Calculated properties

reaction HfCp2* → Hf(cyclo[CCHCHCHCH])(Cp)* + H* on Hf/N-terminated HfN(100) by rev-vdW-DF2 (remark: this method puts whole depositions too far uphill) => reaction energy (each species adsorbed separately) -0.55 eV
surface step AlH(N(CH3)3)* → H* + Al(N(CH3)3)* on Al-terminated Ni2Al3 (10-11) by optB88-vdW//rev-vdW-DF2 (remark: this method puts whole depositions too far uphill) => reaction energy (each species adsorbed separately) -0.31 eV
NO* → N* + O* on Ir(100) by rev-vdW-DF2 (remark: not checked against measurements) => reaction energy (each species adsorbed separately) -0.66 eV
reaction Rh(hfac)(a) + H(a) → Rh(a) + Hhfac(a) on Rh(100), Hhfac: hexafluoroacetylacetone (enol), hfac: hexafluoroacetylacetonate by optB88-vdW//rev-vdW-DF2 (remark: this method puts whole depositions too far uphill; a bond is so stretched that an adsorbate may be little more than its pieces) => reaction energy (each species adsorbed separately) -0.07 eV